Simulation summary

HSE06 ΔSCF on r2SCAN+rVV10 geometries gives a surface Si atom (bonded to 3 Si, and to N of the adsorbate; 1.8 Å below the adsorbate-free surface's top heavy atom; one of 2 alike) beside reacted Sn(NMe2)4 (split into C4H12Cl2N2Sn (with Cl2 from the slab, with no bond to the surface) and 2 × C2H6N (on Si)) on chlorine-passivated Si(100)-2×1 surface with a single Cl on every dimer atom (adsorbed at a surface density of 0.85 × 10¹⁴ per cm²) (remark: its lab check passed, but had no case like this; other products may be lower) a core-level Si 2p3/2 binding energy (from the vacuum level of the adsorbate-free surface, calibrated to one measured line) of 105.60 eV and a core-level Si 2p3/2 binding-energy shift (relative to the substrate's own line) of 0.53 eV.